{"compound": "C10H24N2NiO6", "space_group": "C2, monoclinic", "system": "at 2 GPa", "method": "TASK", "maximum local spin moment [μB]": 1.683}
{"compound": "B8 BaO", "system": "-1% biaxial strain in the (10-10) plane", "experimental value": "unstrained BaO (rocksalt, Fm-3m): band gap = 4.0 eV", "method": "HSE06 hybrid DFT", "calculated band gap Eg [eV]": 3.82}
{"compound": "Sc5Ni", "space_group": "C2/m, monoclinic", "system": "at 2 GPa", "method": "DFT-LDA", "volume per atom [Å^3/atom]": 19.0}
{"compound": "TeAsI", "space_group": "P21/m", "system": "+1.2% biaxial strain in the (100) plane", "method": "rev-vdW-DF2", "volume per atom [Å^3/atom]": 33.0}
{"compound": "Zr4AsSe5", "space_group": "C2/m, monoclinic", "system": "-2.4% biaxial strain in the (001) plane", "method": "DFT-LDA", "mean density of states in a window of roughly ±0.2 eV centred on EF [states/eV per atom]": 0.388}
{"compound": "Nb5W4", "space_group": "P-3m1", "method": "r2SCAN meta-GGA", "mean density of states in a window of roughly ±0.2 eV centred on EF [states/eV per atom]": 0.722}
{"compound": "LaW2SiGeC", "space_group": "P4mm, tetragonal", "method": "HSE06 hybrid DFT", "min. optical phonon freq. at Γ (imag. as negative) [cm-1]": 116.1}
{"compound": "Al4BP5", "space_group": "R3m, rhombohedral", "method": "r²SCAN+SOC", "volume per atom [Å^3/atom]": 18.9}
{"compound": "Ba4Bi2O", "space_group": "I4mm", "method": "HSE06 hybrid DFT", "calculated minimum direct band gap [eV]": 1.131}
{"compound": "Al2B5N4P3", "space_group": "R3m, rhombohedral", "method": "r²SCAN+rVV10", "volume per atom [Å^3/atom]": 9.7}
{"compound": "Ta5Sb", "space_group": "P2/m, monoclinic", "method": "SevenNet-l3i5 (machine-learned potential)", "remark": "doubtful: it relaxed to a cell whose proportions differ from the given one's by over 8%", "ΔEf [eV atom⁻¹]": 0.01}
{"compound": "Ni7Al", "space_group": "I4/mmm, tetragonal", "method": "DFT-LDA", "net magnetic moment μ [μ_B/atom]": 0.31}